First-principles data

Calculations on Ga2Ge4O10(O2) [P-1] (temperature: 300, grain: 20) with Boltzmann equation in PET-OMAD, on a structure that the potential relaxed and DFT didn't yield a direction-averaged lattice thermal conductivity at 300 K from the phonon BTE with a machine-learning interatomic potential of 3.63 W m-1 K-1, a lattice thermal conductivity along the most conductive direction at 300 K from the Boltzmann transport equation with a machine-learned potential of 6.24 W m-1 K-1, an average isotopically pure lattice thermal conductivity at 300 K (BTE, machine-learning potential) of 3.65 W m-1 K-1, a mean ratio of phonon linewidth to phonon frequency at 300 K from the Boltzmann equation with MLIP force constants of 4.66 %, a ratio of coherences' conductivity κ_C to total lattice thermal conductivity at 300 K (Boltzmann equation, machine-learned force field) of 11.21 % and a Γ_4ph/Γ_total of heat-carrying modes (300 K, BTE, ML potential) of 16.4 %.